Relaxed structures from a DFT study of these cases:
- O on N's site with added H near the interface of pseudomorphic Al0.25Ga0.75N on GaN(0001)
- O on N's site near the interface of pseudomorphic Al0.25Ga0.75N on GaN(0001)

They can include metastable forms and reference structures, such as a clean host or a free molecule. Learned potentials proposed many of the starting structures, and made any amorphous part.

A periodic cell (Al20Ga140N159O, charge -1), relaxed in HSE06:
320
Lattice="12.7344 0 0 0 11.0283 0 0 0 25.7721" pbc="T T T"
N 3.18 1.836 0.664
N 6.363 1.839 0.709
N 9.546 1.837 0.67
N 12.73 1.838 0.71
N 1.587 4.592 0.713
N 4.774 4.592 0.71
N 7.953 4.593 0.711
N 11.14 4.592 0.715
N 12.731 7.348 0.671
N 3.18 7.351 0.713
N 6.364 7.35 0.666
N 9.547 7.352 0.713
N 1.589 10.106 0.71
N 4.771 10.107 0.712
N 7.957 10.106 0.713
N 11.136 10.105 0.717
Ga 1.593 0.92 1.328
Ga 4.766 0.921 1.329
Ga 7.959 0.92 1.332
Ga 11.134 0.92 1.331
Ga 3.181 3.668 1.33
Ga 6.364 3.674 1.343
Ga 9.546 3.669 1.333
Ga 12.731 3.673 1.344
Ga 1.584 6.433 1.333
Ga 4.777 6.433 1.331
Ga 7.951 6.434 1.332
Ga 11.143 6.434 1.334
Ga 3.18 9.189 1.341
Ga 6.364 9.183 1.331
Ga 9.546 9.188 1.347
Ga 12.731 9.183 1.331
N 1.592 0.921 3.288
N 4.772 0.921 3.288
N 7.96 0.92 3.29
N 11.139 0.92 3.29
N 3.182 3.674 3.288
N 6.367 3.677 3.297
N 9.55 3.674 3.29
N 12.732 3.676 3.298
N 1.588 6.435 3.291
N 4.777 6.435 3.288
N 7.957 6.435 3.289
N 11.142 6.435 3.292
N 3.182 9.191 3.296
N 6.366 9.188 3.289
N 9.55 9.19 3.3
N 12.733 9.188 3.29
Ga -0.001 1.837 3.925
Ga 3.182 1.838 3.927
Ga 6.367 1.837 3.924
Ga 9.55 1.839 3.93
Ga 1.591 4.596 3.925
Ga 4.774 4.596 3.924
Ga 7.96 4.596 3.926
Ga 11.14 4.596 3.927
Ga 3.183 7.352 3.923
Ga 6.367 7.353 3.928
Ga 9.55 7.352 3.929
Ga 12.732 7.353 3.93
Ga 1.59 10.111 3.924
Ga 4.775 10.11 3.924
Ga 7.958 10.11 3.926
Ga 11.143 10.111 3.927
N 0.001 1.839 5.88
N 3.185 1.841 5.881
N 6.371 1.84 5.879
N 9.554 1.841 5.883
N 1.592 4.598 5.88
N 4.777 4.599 5.879
N 7.963 4.599 5.88
N 11.142 4.598 5.882
N -0.001 7.356 5.883
N 3.185 7.355 5.877
N 6.371 7.354 5.881
N 9.552 7.354 5.884
N 1.592 10.112 5.879
N 4.778 10.111 5.88
N 7.962 10.112 5.881
N 11.144 10.113 5.883
Ga 1.592 0.922 6.518
Ga 4.779 0.922 6.516
Ga 7.963 0.921 6.519
Ga 11.145 0.922 6.523
Ga -0.001 3.678 6.517
Ga 3.185 3.68 6.516
Ga 6.371 3.68 6.514
Ga 9.552 3.679 6.523
Ga 1.593 6.439 6.515
Ga 4.777 6.438 6.515
Ga 7.962 6.435 6.522
Ga 11.143 6.436 6.523
Ga 0.001 9.194 6.522
Ga 3.184 9.193 6.516
Ga 6.371 9.193 6.517
Ga 9.553 9.193 6.523
N 1.595 0.924 8.47
N 4.783 0.923 8.468
N 7.968 0.922 8.47
N 11.148 0.923 8.475
N 3.187 3.685 8.469
N 6.375 3.682 8.465
N 9.554 3.68 8.476
N 12.733 3.678 8.47
N 1.593 6.444 8.466
N 4.779 6.444 8.465
N 7.964 6.436 8.475
N 11.145 6.437 8.476
N 0.002 9.197 8.474
N 3.184 9.195 8.469
N 6.376 9.194 8.468
N 9.556 9.194 8.478
Ga 0.005 1.841 9.117
Ga 3.188 1.843 9.103
Ga 6.378 1.844 9.104
Ga 9.557 1.841 9.119
Ga 1.588 4.606 9.098
Ga 4.786 4.606 9.099
Ga 7.964 4.599 9.12
Ga 11.144 4.599 9.119
Ga 0.002 7.36 9.114
Ga 3.187 7.356 9.112
Ga 6.372 7.357 9.112
Ga 9.554 7.355 9.119
Ga 1.594 10.116 9.115
Ga 4.781 10.108 9.101
Ga 7.963 10.116 9.117
Ga 11.148 10.116 9.121
N 6.387 1.846 11.05
N 1.58 4.616 11.041
N 4.794 4.615 11.043
N 4.785 10.102 11.046
N 0.011 1.84 11.07
N 9.563 1.842 11.069
N 3.196 1.851 11.051
N 7.967 4.599 11.073
N 11.145 4.601 11.072
N 0.001 7.364 11.063
N 3.188 7.356 11.063
N 6.376 7.358 11.06
N 9.555 7.355 11.072
N 1.595 10.121 11.068
N 7.964 10.119 11.069
N 11.15 10.119 11.073
Ga 3.187 3.714 11.649
Ga 1.608 0.93 11.715
Ga 4.801 0.914 11.666
Ga 7.969 0.929 11.723
Ga 11.153 0.927 11.727
Ga 0.006 3.679 11.704
Ga 6.369 3.679 11.707
Ga 9.556 3.677 11.72
Ga 1.592 6.446 11.709
Ga 4.784 6.444 11.714
Ga 7.961 6.438 11.717
Ga 11.15 6.439 11.716
Ga 0.006 9.198 11.72
Ga 3.187 9.197 11.7
Ga 6.375 9.193 11.71
Ga 9.557 9.197 11.707
N 4.785 0.915 13.595
N 0.007 3.673 13.648
N 3.178 3.72 13.569
N 3.184 9.199 13.639
N 7.999 0.945 13.676
N 11.136 0.943 13.682
N 1.67 0.962 13.68
N 9.557 3.643 13.676
N 6.364 3.675 13.652
N 1.562 6.469 13.665
N 4.813 6.467 13.667
N 7.933 6.451 13.673
N 11.177 6.451 13.672
N 0.007 9.169 13.672
N 6.378 9.161 13.663
N 9.557 9.193 13.651
Al 3.267 1.912 14.119
Ga 0.038 1.837 14.333
Ga 6.356 1.837 14.328
Al 9.564 1.838 14.289
Ga 1.595 4.607 14.267
Ga 4.774 4.602 14.303
Ga 7.957 4.591 14.296
Ga 11.154 4.59 14.299
Al 0.002 7.362 14.28
Ga 3.189 7.367 14.293
Al 6.373 7.363 14.278
Ga 9.555 7.355 14.295
Ga 1.604 10.126 14.321
Ga 4.776 10.115 14.275
Ga 7.966 10.117 14.294
Ga 11.148 10.113 14.302
O 3.808 2.308 15.732
N 9.565 1.829 16.179
N 1.577 4.57 16.229
N 7.939 4.576 16.25
N 12.723 7.325 16.172
N 3.185 7.398 16.249
N 6.386 7.386 16.171
N 4.734 10.098 16.225
N 7.996 10.094 16.248
N 0.035 1.842 16.275
N 6.38 1.85 16.277
N 11.188 4.557 16.253
N 4.849 4.672 16.26
N 9.555 7.379 16.251
N 1.578 10.029 16.253
N 11.103 10.081 16.255
Ga 4.62 0.941 16.85
Ga 3.224 3.73 16.829
Al 6.364 3.668 16.837
Ga 1.588 6.438 16.843
Ga 7.949 6.438 16.848
Al 3.162 9.21 16.847
Ga 6.362 9.214 16.844
Ga 7.966 0.927 16.856
Ga 11.164 0.917 16.858
Al 0.025 3.638 16.851
Ga 9.559 3.655 16.851
Ga 11.149 6.415 16.851
Ga 4.801 6.489 16.857
Al 9.547 9.185 16.85
Ga 12.719 9.16 16.858
Ga 1.767 0.901 16.959
N 6.365 3.675 18.739
N 12.729 3.661 18.75
N 3.168 9.185 18.749
N 9.539 9.181 18.746
N 4.743 0.938 18.83
N 7.987 0.931 18.82
N 11.086 0.925 18.82
N 3.185 3.627 18.785
N 9.545 3.631 18.813
N 1.554 6.439 18.807
N 7.919 6.449 18.81
N 11.164 6.436 18.812
N 4.805 6.458 18.82
N 12.71 9.123 18.821
N 6.356 9.155 18.808
N 1.54 0.886 18.965
Al 3.142 1.804 19.374
Ga 6.358 1.84 19.403
Al 9.538 1.829 19.414
Ga 12.696 1.83 19.446
Ga 1.582 4.575 19.404
Ga 4.78 4.587 19.402
Ga 7.946 4.587 19.406
Ga 11.145 4.578 19.411
Al 12.723 7.332 19.412
Ga 3.177 7.357 19.41
Al 6.362 7.356 19.411
Ga 9.545 7.352 19.41
Ga 1.567 10.069 19.449
Ga 4.754 10.107 19.409
Ga 7.956 10.103 19.411
Ga 11.127 10.096 19.416
N 3.175 1.836 21.294
N 9.54 1.833 21.309
N 12.726 7.338 21.307
N 6.363 7.35 21.305
N 6.362 1.873 21.375
N 12.705 1.878 21.411
N 1.553 4.567 21.369
N 4.802 4.572 21.367
N 7.921 4.573 21.371
N 11.166 4.571 21.376
N 3.177 7.38 21.375
N 9.544 7.384 21.374
N 1.612 10.06 21.411
N 4.733 10.083 21.377
N 7.983 10.085 21.376
N 11.101 10.082 21.381
Ga 1.587 0.915 21.949
Ga 4.756 0.923 21.958
Ga 7.955 0.92 21.97
Ga 11.119 0.916 21.984
Ga 3.178 3.656 21.963
Al 6.361 3.671 21.968
Ga 9.543 3.662 21.971
Al 12.725 3.674 21.982
Ga 1.579 6.427 21.97
Ga 4.777 6.431 21.966
Ga 7.945 6.433 21.969
Ga 11.14 6.429 21.972
Al 3.178 9.178 21.983
Ga 6.357 9.18 21.971
Al 9.541 9.184 21.974
Ga 12.72 9.166 21.983
N 1.62 0.934 23.926
N 4.735 0.935 23.926
N 7.986 0.935 23.933
N 11.097 0.932 23.944
N 3.178 3.633 23.928
N 9.544 3.632 23.933
N 6.362 3.674 23.867
N 12.728 3.678 23.877
N 1.552 6.448 23.932
N 4.805 6.448 23.929
N 7.919 6.449 23.931
N 11.169 6.449 23.934
N 6.362 9.147 23.932
N 12.723 9.142 23.943
N 3.182 9.183 23.878
N 9.543 9.185 23.871
Al 3.176 1.833 24.531
Ga 6.359 1.839 24.523
Al 9.542 1.834 24.541
Ga 12.73 1.838 24.523
Ga 1.584 4.589 24.529
Ga 4.774 4.588 24.525
Ga 7.949 4.589 24.527
Ga 11.14 4.589 24.532
Al 6.362 7.349 24.536
Al 12.728 7.345 24.542
Ga 3.179 7.351 24.529
Ga 9.544 7.353 24.529
Ga 1.59 10.104 24.522
Ga 4.767 10.106 24.527
Ga 7.957 10.104 24.528
Ga 11.13 10.101 24.534

A periodic cell (Al20Ga140N159O, charge -1), relaxed in HSE06:
320
Lattice="12.7344 0 0 0 11.0283 0 0 0 25.7721" pbc="T T T"
N 3.179 1.837 0.667
N 6.363 1.839 0.712
N 9.547 1.837 0.667
N 12.73 1.839 0.712
N 1.586 4.592 0.712
N 4.773 4.592 0.712
N 7.953 4.592 0.711
N 11.14 4.593 0.712
N 3.179 7.353 0.712
N 6.363 7.351 0.667
N 9.547 7.353 0.711
N 12.73 7.351 0.667
N 1.589 10.107 0.712
N 4.769 10.107 0.712
N 7.957 10.107 0.711
N 11.136 10.107 0.711
Ga 1.592 0.92 1.338
Ga 4.766 0.92 1.338
Ga 7.96 0.92 1.337
Ga 11.133 0.92 1.337
Ga 3.179 3.669 1.338
Ga 9.547 3.669 1.337
Ga 1.583 6.434 1.337
Ga 4.776 6.434 1.337
Ga 7.95 6.434 1.337
Ga 11.143 6.434 1.337
Ga 6.363 9.183 1.337
Ga 12.73 9.183 1.337
Ga 6.363 3.675 1.35
Ga 12.73 3.675 1.35
Ga 3.179 9.189 1.351
Ga 9.547 9.189 1.35
N 1.589 0.918 3.292
N 4.769 0.918 3.292
N 7.957 0.918 3.291
N 11.136 0.918 3.291
N 3.179 3.672 3.292
N 6.363 3.674 3.3
N 9.546 3.672 3.291
N 12.73 3.674 3.3
N 1.586 6.432 3.291
N 4.773 6.432 3.292
N 7.953 6.433 3.291
N 11.14 6.433 3.291
N 3.179 9.188 3.3
N 6.363 9.186 3.291
N 9.547 9.188 3.299
N 12.73 9.186 3.291
Ga 3.179 1.836 3.934
Ga 6.363 1.835 3.931
Ga 9.546 1.836 3.934
Ga 12.73 1.835 3.931
Ga 1.588 4.594 3.931
Ga 4.77 4.594 3.931
Ga 7.955 4.594 3.93
Ga 11.137 4.594 3.93
Ga 3.179 7.349 3.931
Ga 9.546 7.349 3.93
Ga 6.363 7.35 3.934
Ga 12.73 7.35 3.934
Ga 1.586 10.108 3.931
Ga 4.772 10.108 3.931
Ga 7.954 10.108 3.93
Ga 11.139 10.108 3.93
N 3.179 1.836 5.887
N 6.362 1.836 5.885
N 9.546 1.836 5.886
N 12.73 1.836 5.885
N 1.588 4.594 5.885
N 4.77 4.594 5.885
N 7.955 4.594 5.885
N 11.138 4.594 5.885
N 3.179 7.35 5.885
N 6.363 7.351 5.886
N 9.546 7.35 5.884
N 12.73 7.351 5.886
N 1.587 10.108 5.885
N 4.771 10.108 5.885
N 7.954 10.108 5.885
N 11.138 10.108 5.885
Ga 1.587 0.917 6.523
Ga 4.771 0.917 6.523
Ga 7.954 0.917 6.522
Ga 11.138 0.917 6.522
Ga 3.179 3.675 6.523
Ga 6.363 3.674 6.522
Ga 9.546 3.675 6.522
Ga 12.73 3.674 6.523
Ga 1.588 6.431 6.522
Ga 4.771 6.431 6.522
Ga 7.955 6.431 6.522
Ga 11.137 6.431 6.522
Ga 3.179 9.189 6.523
Ga 6.363 9.189 6.522
Ga 9.546 9.188 6.522
Ga 12.73 9.189 6.522
N 1.588 0.917 8.479
N 4.772 0.917 8.479
N 7.955 0.917 8.478
N 11.139 0.917 8.478
N 3.18 3.674 8.479
N 6.363 3.674 8.481
N 9.547 3.675 8.477
N 12.73 3.675 8.481
N 1.588 6.431 8.478
N 4.771 6.431 8.478
N 7.955 6.431 8.477
N 11.138 6.432 8.477
N 3.18 9.189 8.481
N 6.363 9.189 8.478
N 9.547 9.188 8.479
N 12.73 9.189 8.478
Ga 3.18 1.836 9.112
Ga 6.364 1.835 9.114
Ga 9.547 1.837 9.111
Ga 12.73 1.835 9.114
Ga 1.589 4.594 9.114
Ga 4.771 4.594 9.114
Ga 7.957 4.595 9.114
Ga 11.137 4.595 9.114
Ga 3.18 7.349 9.113
Ga 9.547 7.349 9.114
Ga 6.364 7.35 9.111
Ga 12.73 7.351 9.111
Ga 1.586 10.108 9.114
Ga 4.773 10.108 9.114
Ga 7.954 10.108 9.114
Ga 11.139 10.108 9.114
N 3.179 1.837 11.074
N 6.363 1.834 11.075
N 9.546 1.837 11.068
N 12.729 1.834 11.075
N 1.59 4.595 11.075
N 4.768 4.595 11.075
N 7.957 4.596 11.072
N 11.135 4.596 11.072
N 3.179 7.348 11.073
N 9.546 7.348 11.072
N 6.363 7.351 11.068
N 12.729 7.351 11.068
N 1.584 10.109 11.075
N 4.774 10.11 11.076
N 7.953 10.109 11.073
N 11.14 10.109 11.073
Ga 1.587 0.918 11.706
Ga 4.771 0.918 11.706
Ga 7.958 0.918 11.707
Ga 11.134 0.918 11.707
Ga 3.179 3.675 11.706
Ga 6.365 3.676 11.695
Ga 9.546 3.673 11.708
Ga 12.728 3.676 11.695
Ga 1.585 6.434 11.707
Ga 4.774 6.435 11.707
Ga 7.953 6.433 11.709
Ga 11.139 6.433 11.708
Ga 3.179 9.188 11.695
Ga 6.365 9.186 11.707
Ga 9.546 9.188 11.697
Ga 12.728 9.185 11.707
N 6.365 3.675 13.649
N 12.729 3.675 13.649
N 3.18 9.187 13.649
N 9.547 9.189 13.649
N 1.621 0.936 13.687
N 4.739 0.937 13.687
N 7.986 0.934 13.674
N 11.108 0.935 13.674
N 3.18 3.636 13.687
N 9.547 3.64 13.673
N 1.558 6.449 13.674
N 4.802 6.449 13.674
N 7.926 6.449 13.674
N 11.169 6.449 13.673
N 6.364 9.154 13.674
N 12.73 9.154 13.674
Al 3.179 1.836 14.229
Ga 6.37 1.842 14.279
Al 9.547 1.838 14.27
Ga 12.724 1.842 14.279
Ga 1.58 4.595 14.279
Ga 4.78 4.596 14.279
Ga 7.956 4.595 14.287
Ga 11.138 4.595 14.286
Al 12.728 7.35 14.27
Ga 3.18 7.351 14.286
Al 6.365 7.35 14.271
Ga 9.547 7.353 14.287
Ga 1.589 10.1 14.279
Ga 4.771 10.1 14.28
Ga 7.959 10.106 14.286
Ga 11.136 10.106 14.286
O 3.179 1.837 16.127
N 9.546 1.84 16.169
N 0 1.875 16.244
N 6.357 1.875 16.244
N 1.556 4.57 16.244
N 4.802 4.571 16.244
N 7.923 4.575 16.248
N 11.169 4.575 16.248
N 6.364 7.35 16.169
N 12.728 7.349 16.169
N 3.179 7.386 16.248
N 9.546 7.386 16.248
N 1.622 10.092 16.245
N 4.735 10.093 16.245
N 7.985 10.092 16.248
N 11.108 10.091 16.248
Ga 7.972 0.921 16.85
Ga 11.12 0.92 16.85
Ga 7.95 6.435 16.85
Ga 11.143 6.435 16.85
Ga 6.371 9.172 16.85
Al 9.547 9.187 16.846
Ga 12.721 9.172 16.85
Ga 1.525 0.882 16.87
Ga 4.832 0.882 16.87
Ga 3.179 3.746 16.871
Al 6.368 3.677 16.85
Ga 9.546 3.668 16.85
Al 12.725 3.677 16.85
Ga 1.575 6.445 16.851
Ga 4.783 6.446 16.85
Al 3.179 9.184 16.85
N 6.365 3.675 18.74
N 12.73 3.675 18.74
N 3.18 9.186 18.74
N 9.547 9.19 18.739
N 1.627 0.939 18.799
N 4.734 0.939 18.799
N 7.987 0.937 18.807
N 11.108 0.937 18.808
N 3.18 3.63 18.799
N 9.547 3.637 18.809
N 1.555 6.448 18.808
N 4.805 6.448 18.808
N 7.923 6.452 18.809
N 11.171 6.451 18.808
N 6.362 9.152 18.808
N 12.732 9.151 18.808
Al 3.18 1.836 19.416
Ga 6.37 1.849 19.418
Al 9.547 1.838 19.413
Ga 12.725 1.85 19.418
Ga 1.573 4.591 19.419
Ga 4.786 4.591 19.419
Ga 7.952 4.592 19.414
Ga 11.142 4.592 19.414
Al 6.365 7.35 19.413
Al 12.729 7.35 19.413
Ga 3.18 7.354 19.415
Ga 9.547 7.36 19.413
Ga 1.596 10.095 19.418
Ga 4.763 10.096 19.419
Ga 7.963 10.104 19.414
Ga 11.131 10.103 19.414
N 3.179 1.837 21.297
N 9.546 1.836 21.3
N 6.363 7.351 21.3
N 12.73 7.351 21.3
N 6.362 1.874 21.371
N 12.731 1.874 21.371
N 1.556 4.574 21.371
N 4.803 4.574 21.371
N 7.922 4.575 21.371
N 11.171 4.575 21.371
N 3.179 7.388 21.371
N 9.546 7.388 21.371
N 1.621 10.09 21.371
N 4.738 10.09 21.371
N 7.987 10.089 21.371
N 11.106 10.089 21.371
Ga 1.595 0.922 21.978
Ga 4.764 0.922 21.977
Ga 7.964 0.921 21.976
Ga 11.13 0.921 21.976
Ga 3.179 3.666 21.978
Al 6.364 3.675 21.978
Ga 9.546 3.666 21.975
Al 12.729 3.675 21.978
Ga 1.58 6.437 21.977
Ga 4.779 6.437 21.977
Ga 7.947 6.436 21.975
Ga 11.146 6.436 21.975
Al 3.179 9.188 21.978
Ga 6.364 9.179 21.976
Al 9.546 9.188 21.976
Ga 12.729 9.179 21.976
N 1.623 0.938 23.93
N 4.737 0.938 23.93
N 7.99 0.938 23.93
N 11.104 0.937 23.93
N 3.18 3.634 23.93
N 9.547 3.635 23.93
N 6.363 3.674 23.868
N 12.73 3.675 23.868
N 1.554 6.451 23.93
N 4.806 6.451 23.93
N 7.921 6.452 23.93
N 11.173 6.452 23.93
N 6.363 9.149 23.93
N 12.731 9.149 23.93
N 3.18 9.189 23.868
N 9.547 9.189 23.867
Al 3.18 1.836 24.544
Ga 6.364 1.842 24.534
Al 9.547 1.837 24.543
Ga 12.73 1.842 24.534
Ga 1.583 4.591 24.534
Ga 4.776 4.591 24.534
Ga 7.951 4.591 24.534
Ga 11.143 4.591 24.534
Ga 3.18 7.356 24.534
Al 6.364 7.351 24.543
Ga 9.547 7.356 24.533
Al 12.73 7.35 24.543
Ga 1.592 10.105 24.534
Ga 4.767 10.105 24.534
Ga 7.96 10.105 24.534
Ga 11.134 10.105 24.534

A periodic cell (Al20Ga140N159O, net moment 1 μB), relaxed in HSE06:
320
Lattice="12.7344 0 0 0 11.0283 0 0 0 25.7721" pbc="T T T"
N -0.001 1.84 0.712
N 3.182 1.838 0.669
N 6.366 1.84 0.712
N 9.55 1.838 0.667
N 1.589 4.594 0.713
N 4.776 4.594 0.712
N 7.956 4.594 0.712
N 11.143 4.594 0.712
N -0.001 7.352 0.667
N 3.183 7.355 0.712
N 6.366 7.352 0.667
N 9.55 7.354 0.712
N 1.593 10.108 0.712
N 4.772 10.108 0.712
N 7.96 10.108 0.712
N 11.14 10.108 0.712
Ga 1.595 0.922 1.338
Ga 4.769 0.922 1.338
Ga 7.963 0.922 1.337
Ga 11.136 0.922 1.337
Ga 3.182 3.671 1.338
Ga 9.55 3.671 1.337
Ga 1.586 6.436 1.338
Ga 4.779 6.436 1.338
Ga 7.953 6.436 1.337
Ga 11.146 6.436 1.337
Ga 6.366 9.185 1.337
Ga 9.55 9.19 1.35
Ga 12.733 9.185 1.337
Ga 6.366 3.676 1.351
Ga 12.733 3.676 1.351
Ga 3.182 9.19 1.351
N 1.592 0.92 3.293
N 4.772 0.92 3.293
N 7.959 0.92 3.292
N 11.139 0.92 3.292
N -0.001 3.676 3.3
N 3.182 3.674 3.293
N 6.366 3.676 3.3
N 9.549 3.674 3.292
N 1.589 6.434 3.292
N 4.776 6.434 3.292
N 7.956 6.434 3.292
N 11.143 6.434 3.292
N -0.001 9.188 3.292
N 3.182 9.19 3.301
N 6.366 9.188 3.292
N 9.549 9.19 3.3
Ga 3.182 1.838 3.934
Ga 6.366 1.837 3.93
Ga 9.55 1.838 3.932
Ga 12.733 1.837 3.93
Ga 1.591 4.596 3.93
Ga 4.773 4.596 3.93
Ga 7.959 4.596 3.929
Ga 11.14 4.596 3.929
Ga -0.001 7.352 3.933
Ga 3.182 7.351 3.93
Ga 6.366 7.352 3.933
Ga 9.55 7.351 3.929
Ga 1.59 10.11 3.93
Ga 4.775 10.11 3.93
Ga 7.957 10.11 3.929
Ga 11.142 10.11 3.929
N -0.001 1.838 5.886
N 3.182 1.838 5.888
N 6.366 1.838 5.886
N 9.55 1.838 5.886
N 1.591 4.595 5.886
N 4.774 4.595 5.886
N 7.958 4.595 5.885
N 11.141 4.595 5.885
N -0.001 7.352 5.886
N 3.183 7.352 5.886
N 6.366 7.352 5.887
N 9.55 7.352 5.884
N 1.59 10.11 5.886
N 4.775 10.11 5.886
N 7.957 10.11 5.885
N 11.142 10.11 5.885
Ga 1.59 0.919 6.521
Ga 4.775 0.919 6.521
Ga 7.957 0.919 6.52
Ga 11.142 0.919 6.52
Ga 3.182 3.677 6.521
Ga 6.366 3.676 6.521
Ga 9.55 3.677 6.52
Ga 12.733 3.676 6.521
Ga 1.591 6.433 6.521
Ga 4.774 6.433 6.521
Ga 7.958 6.433 6.52
Ga 11.141 6.433 6.52
Ga 3.182 9.19 6.521
Ga 6.366 9.191 6.521
Ga 9.55 9.19 6.52
Ga 12.733 9.191 6.52
N 1.591 0.919 8.48
N 4.774 0.919 8.48
N 7.957 0.919 8.477
N 11.142 0.919 8.477
N -0.001 3.676 8.48
N 3.182 3.676 8.48
N 6.366 3.676 8.48
N 9.55 3.676 8.476
N 1.591 6.433 8.477
N 4.774 6.433 8.477
N 7.958 6.433 8.476
N 11.141 6.433 8.476
N -0.001 9.191 8.477
N 3.182 9.191 8.481
N 6.366 9.191 8.477
N 9.549 9.19 8.478
Ga 3.182 1.838 9.11
Ga 6.367 1.837 9.112
Ga 9.55 1.839 9.108
Ga 12.732 1.837 9.112
Ga 1.591 4.596 9.112
Ga 4.774 4.596 9.112
Ga 7.96 4.596 9.11
Ga 11.14 4.596 9.11
Ga 3.182 7.351 9.11
Ga 6.367 7.352 9.108
Ga 9.55 7.351 9.111
Ga 12.733 7.352 9.108
Ga 1.589 10.11 9.112
Ga 4.776 10.11 9.112
Ga 7.957 10.11 9.111
Ga 11.142 10.11 9.111
N -0.001 1.835 11.075
N 3.182 1.838 11.074
N 6.366 1.835 11.075
N 9.55 1.839 11.066
N 1.594 4.596 11.075
N 4.771 4.596 11.075
N 7.96 4.597 11.07
N 11.139 4.597 11.07
N 3.183 7.35 11.071
N 9.55 7.35 11.07
N 6.367 7.352 11.066
N 12.733 7.352 11.066
N 1.588 10.111 11.075
N 4.777 10.111 11.075
N 7.956 10.11 11.071
N 11.143 10.111 11.071
Ga 1.591 0.919 11.704
Ga 4.774 0.919 11.704
Ga 7.962 0.919 11.704
Ga 11.137 0.919 11.704
Ga 3.183 3.676 11.704
Ga 6.368 3.677 11.692
Ga 9.549 3.674 11.704
Ga 12.731 3.677 11.692
Ga 1.588 6.436 11.703
Ga 4.777 6.436 11.704
Ga 7.957 6.434 11.705
Ga 11.142 6.435 11.705
Ga 3.182 9.189 11.692
Ga 6.368 9.187 11.704
Ga 9.55 9.189 11.694
Ga 12.731 9.187 11.704
N 6.367 3.677 13.646
N 12.731 3.677 13.646
N 3.182 9.188 13.647
N 9.549 9.191 13.646
N 1.624 0.939 13.687
N 4.741 0.938 13.687
N 7.988 0.936 13.671
N 11.111 0.936 13.671
N 3.182 3.637 13.687
N 9.549 3.642 13.67
N 1.56 6.45 13.671
N 4.804 6.45 13.671
N 7.928 6.451 13.67
N 11.171 6.451 13.67
N 6.366 9.156 13.671
N 12.732 9.155 13.671
Al 3.182 1.838 14.229
Ga 6.373 1.843 14.275
Al 9.549 1.84 14.267
Ga 12.726 1.843 14.276
Ga 1.582 4.597 14.275
Ga 4.782 4.598 14.276
Ga 7.959 4.597 14.283
Ga 11.14 4.596 14.283
Ga 3.182 7.352 14.282
Al 6.368 7.352 14.267
Ga 9.55 7.355 14.284
Al 12.731 7.351 14.267
Ga 1.591 10.101 14.275
Ga 4.774 10.101 14.276
Ga 7.961 10.107 14.283
Ga 11.138 10.108 14.283
O 3.182 1.838 16.13
N 9.549 1.842 16.166
N 0.005 1.877 16.241
N 6.359 1.877 16.24
N 1.56 4.57 16.241
N 4.804 4.57 16.241
N 7.926 4.577 16.244
N 11.173 4.578 16.244
N 3.183 7.386 16.244
N 6.366 7.351 16.166
N 9.55 7.388 16.244
N 12.733 7.351 16.166
N 1.627 10.095 16.24
N 4.737 10.095 16.241
N 7.987 10.093 16.244
N 11.112 10.093 16.244
Ga 7.975 0.922 16.848
Ga 11.123 0.922 16.848
Al 6.372 3.679 16.848
Ga 9.549 3.671 16.849
Al 12.727 3.68 16.848
Ga 1.579 6.446 16.849
Ga 4.786 6.446 16.849
Ga 7.953 6.437 16.848
Ga 11.145 6.437 16.848
Al 3.182 9.185 16.848
Ga 6.374 9.174 16.848
Al 9.549 9.189 16.843
Ga 12.724 9.174 16.848
Ga 1.523 0.88 16.87
Ga 4.839 0.881 16.87
Ga 3.181 3.752 16.87
N 6.366 3.676 18.737
N 12.732 3.676 18.737
N 3.182 9.188 18.737
N 9.549 9.192 18.736
N 1.629 0.941 18.795
N 4.735 0.941 18.795
N 7.989 0.939 18.804
N 11.11 0.939 18.804
N 3.182 3.631 18.795
N 9.549 3.639 18.806
N 1.558 6.449 18.805
N 4.806 6.449 18.805
N 7.925 6.453 18.805
N 11.174 6.453 18.806
N 0.001 9.154 18.804
N 6.364 9.154 18.804
Al 3.182 1.838 19.416
Al 9.55 1.84 19.412
Ga 6.372 1.852 19.418
Ga 12.726 1.851 19.418
Ga 1.575 4.593 19.418
Ga 4.789 4.593 19.418
Ga 7.954 4.594 19.414
Ga 11.145 4.594 19.414
Ga 3.182 7.356 19.415
Al 6.367 7.352 19.412
Ga 9.55 7.362 19.412
Al 12.732 7.352 19.412
Ga 1.599 10.097 19.418
Ga 4.766 10.097 19.418
Ga 7.966 10.105 19.413
Ga 11.133 10.105 19.413
N 3.182 1.838 21.296
N 9.55 1.838 21.299
N 0 7.352 21.299
N 6.365 7.352 21.299
N 0 1.875 21.369
N 6.364 1.875 21.368
N 1.559 4.575 21.369
N 4.805 4.575 21.369
N 7.925 4.576 21.369
N 11.174 4.577 21.369
N 3.182 7.39 21.369
N 9.55 7.39 21.369
N 1.623 10.092 21.368
N 4.741 10.092 21.369
N 7.99 10.091 21.368
N 11.109 10.091 21.368
Ga 1.598 0.923 21.979
Ga 4.767 0.923 21.979
Ga 7.967 0.923 21.976
Ga 11.133 0.923 21.976
Ga 3.182 3.667 21.979
Al 6.367 3.676 21.978
Ga 9.55 3.667 21.976
Al 12.732 3.676 21.978
Ga 1.583 6.439 21.977
Ga 4.782 6.439 21.977
Ga 7.95 6.438 21.975
Ga 11.149 6.438 21.975
Al 3.182 9.19 21.978
Ga 6.367 9.181 21.976
Al 9.55 9.19 21.976
Ga 12.732 9.181 21.976
N 1.625 0.939 23.93
N 4.739 0.939 23.93
N 7.992 0.939 23.929
N 11.107 0.939 23.929
N 3.182 3.636 23.93
N 9.549 3.636 23.929
N -0.001 3.676 23.867
N 6.365 3.676 23.867
N 1.556 6.453 23.929
N 4.808 6.453 23.93
N 7.923 6.453 23.929
N 11.176 6.453 23.929
N -0.001 9.151 23.929
N 3.182 9.19 23.867
N 6.365 9.151 23.929
N 9.549 9.191 23.866
Al 3.182 1.838 24.545
Ga 6.367 1.843 24.535
Al 9.55 1.838 24.543
Ga 12.733 1.843 24.535
Ga 1.586 4.593 24.535
Ga 4.779 4.593 24.535
Ga 7.954 4.593 24.534
Ga 11.146 4.593 24.534
Ga 3.182 7.357 24.535
Al 6.366 7.352 24.543
Ga 9.55 7.358 24.534
Al 12.733 7.352 24.543
Ga 1.595 10.106 24.535
Ga 4.77 10.106 24.535
Ga 7.962 10.107 24.534
Ga 11.137 10.107 24.534
